Computed values

## Sr-Ca compound Sr₆Ca₅ (space group Immm, #71)
DFT (r2SCAN) results
ΔH_f: 0.08 eV atom⁻¹

## rubidium pentafluoroantimonate (space group Cmcm, #63)
DFT (r2SCAN) results
conduction-band effective mass along c: 0.83 m₀
electron effective mass along a: 1.2 m₀
electron effective mass along b: 1.6 m₀

## barium zinc bismuth oxide Ba₂Zn₂Bi₂O (space group P6₃/mmc, #194)
r2SCAN+rVV10 results
number of 6p electrons per bismuth atom in filled states: 4.6
occupied Bi 6p band center relative to the valence band maximum: -1.99 eV
number of 2p electrons per oxygen atom in filled states: 5.3
occupied O 2p band center relative to the valence band maximum: -3.50 eV

## Ca-Pd-Cu compound CaPd₂Cu₃ (space group P6/mmm, #191)
DFT (r2SCAN) results
Pd NQCC (absolute value): 72.4 MHz
highest nuclear quadrupole resonance frequency of palladium: 21.7 MHz
copper electric field gradient (V_zz): 4.69 ×10²¹ V/m²
Cu quadrupolar asymmetry parameter η_Q: 0.33
Cu NQCC (absolute value): 24.9 MHz
highest nuclear quadrupole resonance frequency of copper: 12.7 MHz